formula; symmetry; functional; formation energy [eV/atom]
Ba5Ga3Al2Sn; P-6m2; r2SCAN; -0.54